{"formula": "SiC: 4H-SiC with 4 C added and 1 Si removed, in charge state −2, structure 533ca0", "xc": "PBEsol", "E_rel (start = 0) [eV]": -6.98}
{"formula": "Al2O3: the α-Al2O3(0001) surface with 2 Cl and 2 H added, and 1 O removed, structure 5be024", "xc": "r2SCAN", "E_rel (start = 0) [eV]": -1.06}
{"formula": "Si: the Si(001) surface with 2 Sn and 1 H added, structure 5a5961", "xc": "PBEsol", "E_rel (start = 0) [eV]": 0.34}
{"formula": "HfO2: polar orthorhombic HfO2 with 1 O, 1 Si, 1 Y and 1 H added, and 2 Hf removed, in charge state −2, structure ce235e", "xc": "PBEsol", "E_rel (start = 0) [eV]": -0.51}
{"formula": "MoS2: monolayer MoS2 with 1 Mo, 1 O and 2 H added, structure 41fffc", "xc": "r2SCAN", "E_rel (start = 0) [eV]": -0.25}
{"formula": "In2O3: In2O3 with 1 N, 2 O and 1 H added, structure 1d8486", "xc": "r2SCAN", "E_rel (start = 0) [eV]": -0.18}
{"formula": "Cu: the Cu(111) surface with 1 Cl, 2 O and 1 H added, structure 870d89", "xc": "r2SCAN", "E_rel (start = 0) [eV]": -0.89}
{"formula": "Ge: germanium with 2 O and 1 Si added, structure 3ba686", "xc": "PBEsol", "E_rel (start = 0) [eV]": 0.90}